Calculated properties

HSE06 hybrid DFT gives monoclinic Ir₃SeSTe₄ [Cm, #8] (remark: doubtful: it includes the strain energy of another functional's geometry) an energy of mixing ΔE_mix (reference states: Ir₃Se₂Te₄ and Ir₃S₂Te₄, both in space group C2/m) of 0.875 meV/atom.